a-Si:H (10% H, H12Si108 cell), one NO molecule, at one cell's bottleneck, centred 1.35 Å from the nearest atom of the undisturbed glass, closest contact O to H 2.09 Å by rev-vdW-DF2 on r²SCAN+rVV10 geometries (remark: not checked against measurements; a learned potential made the glass; the search can miss sites where the gas takes an electron or reacts; for the intact gas, which may also react with the glass; the gas reacts beyond the saddle) -> permeation energy barrier ΔE_perm (top of the easiest pathway through the glass, with the free gas as zero) 1.10 eV, Ea for diffusion (highest transition state on the easiest route through the glass vs. the most stable site) 1.26 eV
polar orthorhombic (Pca21) Hf0.5Zr0.5O2 with Lu on 6.25% of the cation sites and compensating vacancies on 1.56% of the O sites, (111) film at -2% biaxial strain, one quasi-random Hf15Zr15Lu2O63 cell by r2SCAN (remark: not checked against measurements) -> direction-averaged clamped-strain static permittivity 22.2, clamped out-of-plane dielectric constant of the film (static) 23.0, average high-frequency dielectric constant ε∞ 4.81, static dielectric constant along the long a axis at fixed strain 19.2, low-frequency dielectric constant along [010], clamped cell 23.3, static dielectric constant parallel to the polarization axis c at constant strain 24.2
polar orthorhombic (Pca21) Hf0.5Zr0.5O2 with Ce on 9.38% of the cation sites, stress-free, one quasi-random Zr15Hf14Ce3O64 cell, single domain, axis 1 the long one and 3 along the polarization as counted from fluorite by r²SCAN+rVV10 (remark: not checked against measurements) -> elastic constant C11 370 GPa, elastic constant C22 391 GPa, elastic constant C33 380 GPa, elastic constant C23 134 GPa, elastic constant C13 118 GPa, elastic constant C12 149 GPa
Pbcn-phase HfO2 with Gd and Ta substituting 3.12% and 3.12% of the cations, respectively, stress-free, one quasi-random Hf30GdTaO64 cell by HSE06 on r²SCAN+rVV10 geometries (remark: not checked against measurements) -> energy referenced to the polar Pca21 structure -7.3 meV per formula unit